Computed values

Ag3TaTe4 (space group #215), temperature: 300 by r2SCAN+rVV10 -> lattice thermal conductivity along [001] at room temperature obtained by solving the BTE with r2SCAN force constants 2.18 W/(m K)
OsSi2S2 (space group P21/c), temperature: 300 by r²SCAN -> lattice thermal conductivity along [001] at room temperature obtained by solving the BTE with r2SCAN force constants 22.45 W/(m K)
ZrSn2O6 (space group P42/mnm), temperature: 300 by r²SCAN -> lattice thermal conductivity along [001] at room temperature obtained by solving the BTE with r2SCAN force constants 29.55 W/(m K)
SrTiPd2Sb2 (space group I-42d), temperature: 300 by r²SCAN -> lattice thermal conductivity along [001] at room temperature obtained by solving the BTE with r2SCAN force constants 1.59 W/(m K)
thorium oxyselenide (space group #129), temperature: 300 by r2SCAN+rVV10 -> lattice thermal conductivity along [001] at room temperature obtained by solving the BTE with r2SCAN force constants 4.87 W/(m K)
Cu2MgGeO4 (space group #10), temperature: 300 by r²SCAN -> lattice thermal conductivity along [001] at room temperature obtained by solving the BTE with r2SCAN force constants 35.76 W/(m K)
K3InSb2 (space group Ibam), temperature: 300 by r2SCAN+rVV10 -> lattice thermal conductivity along [001] at room temperature obtained by solving the BTE with r2SCAN force constants 0.72 W/(m K)